Calculated properties

[RPBE] interstitial B at the coincidence interface of tetragonal MoSi2(110) with N-terminated wurtzite AlN(000-1), one solute atom per 0.71 nm², matched at 4:9 surface cells, rotated by 0.1°, AlN strained by -2.8% and -3.1% (remark: not checked against measurements; an idealized interface, with no sites tried inside the AlN): ground-state-site segregation energy from an interstitial site in bulk MoSi2 (negative if energetically favourable) = -2.20 eV
[r²SCAN+rVV10 + harmonic transition-state theory on rescaled r²SCAN geometries and vibrations] HfB2 [P6/mmm], nitrogen hopping between interstitial positions, along [001], the slowest diffusion direction (remark: not checked against measurements; a lower path may have been missed): log10 diffusivity (m²/s, T = 100 °C) = -25.8, log10 diffusivity (m²/s, T = 400 °C) = -17.2, log10 diffusivity (m²/s, T = 800 °C) = -13.2, activation energy for diffusion from the Arrhenius slope at 400 °C = 1.44 eV, log₁₀[D₀/(m² s⁻¹)] at 400 °C = -6.5
[r2SCAN] AlN (wurtzite), Sr content 25% and Sn content 25% of cation sites, zero stress, single Al24Sr12Sn12N48 SQS, monodomain state (remark: the same calculation in r2SCAN+rVV10 missed its lab check; the gap is narrow, which makes responses unsure): d33 = 8.8 pm/V, d31 = -3.0 pm/V, d15 = -3.0 pm/V, substrate-clamped piezoelectric response d33,f along c = 6.52 pm/V
[ωB97M-V//r²SCAN+rVV10] hydroxylated α-Al2O3(0001) surface (15.3 bridging OH nm⁻²), reaction O-H* + VOCl3 → O-VOCl2* + HCl (first ligand exchange), slab model with a 1.37 nm² lateral cell (remark: not checked against measurements): energy of reaction between isolated reactants and isolated products = -0.41 eV, reaction energy from separated reactants to separated products, best site found = -1.00 eV, pre-desorption reaction energy, from separated reactants to adsorbed products = -0.90 eV, desorption energy of the gaseous product = 0.49 eV
[BEEF-vdW on rev-vdW-DF2 geometries] bare RuAl(110), ordered monolayer of the phosphonic acid C12H11O3P (R-PO(OH)2 → RPO3H* + ½ H2, R = biphenyl-4-yl), 3.99 molecules per nm², 2 per cell (remark: not checked against measurements; r2SCAN+rVV10's magnetism here may be an artefact): reaction energy per molecule relative to the uncoated surface and gas-phase molecules (negative = favorable) = -2.00 eV, work function of the surface without the monolayer = 4.91 eV
[r2SCAN] initially clean Al(111) with 3.6 Cl atoms added per nm², recoil ejection of AlCl from the surface, kick along the outward normal to the group fragment of 1 Al and 1 Cl as a whole, which has 2 Al-Al and 2 Al-Cl bonds to the surface and whose Al lies 1.65 Å below the highest atom, 0.83 nm² cell at 0 K: avg. Bader charge (bonded Cl neighbors, pre-kick) = -0.87 e
[HSE06 on r²SCAN geometries] amorphous oxide with a metal composition of In:Ga:Zn = 3:2:1, O atom (bonded to 2 Ga and 2 Zn; 3.96 Å from the defect) at interstitial H (charge +1; as a hydroxyl; nearest metals In at 2.5 Å, Zn at 2.5 Å, Zn at 2.8 Å, In at 2.9 Å and In at 3.0 Å) (remark: such values missed their lab check; a learned potential made the glass): oxygen-17 quadrupolar coupling C_Q = 3.26 MHz
[PBEsol] amorphous InGaZnO4 slab bearing 6.9 OH per square nanometer of surface, band of the antisymmetric C-H stretch of CH3 bonded to Sn (4 modes per cell) at the reacting site after the step O-SnMe3* + H2O → O-SnMe2(OH)* + CH4 (earlier: SnMe4 binds at O-H and loses Me as CH4), computational cell 1.2 nm² in area (remark: such values missed their lab check in r2SCAN+rVV10; one small patch, and a learned potential made the glass; another conformer than in r2SCAN+rVV10; the product may have lower forms): intensity-weighted mean harmonic frequency = 3056 cm-1
[r²SCAN+rVV10] I-covered Au(100) at a coverage of 8.9 I atoms/nm², starting from the clean surface, reaction HI(g) → I(surface) + 1/2 H2(g), periodic surface cell, 1.34 nm² in area (remark: this method missed its lab check; a rebuilt layer, which a real surface needn't reach): mean energy change of the reaction on going from zero to this coverage = -0.94 eV
[HSE06] interstitial O near the interface of amorphous Al2O3 on amorphous InGaZn4O7, 4.4 Å into the amorphous Al2O3 from interface 1, bonded to 3 Al at charge +2, bonded to 4 Al at charge -2 (remark: one site in one model; the glass itself may hold the carrier; the defect moves or rebonds away from this site; its depth differs with its charge; this method missed its lab check): (+1/0) charge transition level above the a-InGaZn4O7 VBM = 0.77 eV, conduction band minimum of amorphous InGaZn4O7 minus the (+1/0) charge transition level = 1.71 eV, (+1/0) charge transition level above the a-Al2O3 VBM = 0.74 eV, conduction band minimum of amorphous Al2O3 minus the (+1/0) charge transition level = 4.70 eV
[ωB97M-V//ωB97X-D3(BJ)] gas-phase dissociative ionization e⁻ + S(NHMe)(NEtMe) → S(NHMe)⁺ + NEtMe + 2 e⁻ (remark: not checked against measurements): minimum energy thermochemically required for the reaction at 0 K = 10.21 eV
[r2SCAN] near-interface V_O, monoclinic HfO2(001) on amorphous SiO2, in the amorphous SiO2, 2.0 Å away from interface 1 (remark: one site in one model; shallow levels aren't counted; a nearby site is lower; a lower state of another sort isn't counted): most stable charge state for EF at the valence band maximum of monoclinic HfO2 = 2 e, defect charge state favoured when the Fermi level sits at the conduction-band minimum of m-HfO2 = 0.00 e